{"compound": "SiH4 adsorbate on CoSi2(111) (Si termination) precovered with acetylacetonate at 3.4 nm⁻²", "system": "1.49 nm² cell, acac: acetylacetonate", "method": "RPBE//rev-vdW-DF2", "remark": "the same calculation in rev-vdW-DF2 missed its lab check on clean surfaces; the surface itself rearranges; the layer rearranges into a lower form than its reference; the layer has a lower arrangement that the search missed", "ΔE_ads (negative for stable adsorption) [eV]": 0.09}
{"compound": "ScF3(100) surface at a six-coordinate site", "system": "reaction ScBr* + 2 F* → Sc vacancy + ScF2Br(g) at a top Sc atom (originally bonded to 6 F), simulation cell with a 1.62 nm² cross-section parallel to the surface", "method": "HSE06-D3(BJ)//r2SCAN+rVV10", "remark": "not checked against measurements; includes a rearrangement of the surface; the vacancy's form may be peculiar to r2SCAN+rVV10", "desorption energy of the volatile etch product [eV]": 5.15}
{"compound": "a-InGaZnO (In:Ga:Zn = 4:1:1)", "system": "Ga atom (bonded to 4 O; 3.73 Å from the defect) at an O vacancy (charge +2; the missing O was bonded to 2 In and 1 Ga; nearest metals In at 2.0 Å, Ga at 2.1 Å, In at 2.7 Å, Zn at 3.1 Å and Ga at 3.1 Å)", "method": "r2SCAN", "remark": "not checked against measurements; a learned potential made the glass; without the cell's charged background, about 0.2 eV higher per unit of positive charge; with the core hole its sign may differ", "Ga 1s binding energy shift in the initial-state approximation, relative to the Ga mean in the pristine film [eV]": 0.03, "initial-state Ga 1s core-level binding energy shift relative to the same atom in the defect-free structure [eV]": -0.14}
{"compound": "wurtzite AlN", "space_group": "P63mc", "system": "vanadium (V, which isn't a vacancy) on Al's site, charge +1, spin 1/2, about Cs symmetry, nucleus: Al with 4 N at 1.88 to 1.93 Å, 3.13 Å from the atom with the most spin, mean of 2 alike", "method": "HSE06", "remark": "sensitive to the k-mesh; the isotropic part lacks core polarization", "principal ²⁷Al hyperfine coupling of smallest magnitude [MHz]": 8.20, "intermediate-magnitude principal value of the ²⁷Al hyperfine tensor [MHz]": 8.89, "largest-magnitude principal component of A(²⁷Al) [MHz]": 12.1}
{"compound": "amorphous gallium zinc oxide with an atomic Ga:Zn ratio of 1:1", "system": "O atom (bonded to 2 Ga and 1 Zn; 3.23 Å from the defect) at interstitial H (charge +1; as a hydroxyl; nearest metals Ga at 2.4 Å, Zn at 2.6 Å, Ga at 2.7 Å, Zn at 2.9 Å and Ga at 3.1 Å)", "method": "r2SCAN", "remark": "such values missed their lab check; a learned potential made the glass", "C_Q (e²qQ/h) of ¹⁷O [MHz]": 4.81, "asymmetry η_Q of the quadrupole coupling tensor": 0.28}
{"compound": "alpha-quartz silicon(IV) oxide", "system": "S–Sn complex (SO–SnSi), charge -1, spin 1/2, about C1 symmetry, nucleus: O with 2 Si at 1.60 to 1.62 Å, 4.34 Å from the atom with the most spin", "method": "DD-PBE0 on HSE06 geometries", "isotropic part of the ¹⁷O hyperfine tensor [MHz]": -4.76, "anisotropic ¹⁷O hyperfine coupling constant b (A∥ = a + 2b) [MHz]": -1.12, "C_Q(¹⁷O) [MHz]": -4.62, "net unpaired spin inside the atomic Voronoi polyhedron [electrons]": 0.006}
{"compound": "polar orthorhombic (Pca21) ZrO2 with Sc on 12.5% of the cation sites and W on 6.25% of the cation sites", "system": "unstressed, disorder represented by a single Zr26Sc4W2O64 quasirandom cell", "method": "PBEsol", "remark": "not checked against measurements", "a [Å]": 5.250, "lattice constant b [Å]": 5.030, "cell length c [Å]": 5.057}
{"compound": "the gas-phase abstraction Rh(MeCp)(chd) + Br → Rh(cyclo[CH2CHCHCHCHCH])(MeCp) + HBr", "system": "chd: 1,3-cyclohexadiene", "method": "r2SCAN-D4//ωB97X-D3(BJ)", "remark": "the same calculation in ωB97M-V missed its lab check on transition metals' reaction enthalpies", "298 K reaction enthalpy [kJ/mol]": -30.6}
{"compound": "gas-phase oxidative addition Ir(EtCp)(CO) + H2O → IrH(EtCp)(OH)(CO)", "method": "ωB97X-D3(BJ)", "entropy of activation at 298 K with respect to the free reactants (singlet channel, 1 bar standard state) [J/(mol K)]": -171.7, "change in zero-point energy on going from the free reactants to the singlet transition state [kJ/mol]": 0.5}
{"compound": "adsorbate-free β-Si3N4(10-10)", "system": "C atom (bonded to 3 H and C; C-C 1.52 Å) of intact adsorbed ZnEt2, adsorption density 0.76 nm⁻²", "method": "r2SCAN+rVV10", "remark": "at best metastable, as a reacted form is lower", "r(C-H) [Å]": 1.09, "height above the topmost non-hydrogen atom of the adsorbate-free surface [Å]": 3.0}
{"compound": "beta-gallium sesquioxide", "system": "In–Li complex (InGa–LiGa), charge -1, spin 1/2, on the Ga site with 4 O at a mean 1.84 Å and the Ga site with 6 O at a mean 2.00 Å, about C1 symmetry, nucleus: Ga with 6 O at 1.84 to 2.12 Å, 4.21 Å from the atom with the most spin", "method": "PBEsol on HSE06 geometries", "e²qQ/h for ⁶⁹Ga [MHz]": -22.8, "net unpaired spin inside the atomic Voronoi polyhedron [electrons]": 0.000}
{"compound": "Si vacancy near the SiO2/Si(111) interface", "system": "depth 1.9 Å in Si (interface 1), site coordinated by 4 Si", "method": "r2SCAN", "remark": "one site in one model; one charge is only metastable; a nearby site is lower; a lower state of another sort isn't counted; the carrier is trapped on other atoms nearby; the same calculation in HSE06 missed its lab check", "0/-2 trap level above the silicon valence band edge [eV]": 0.79, "-1/-2 trap level above the silicon valence band edge [eV]": 0.77}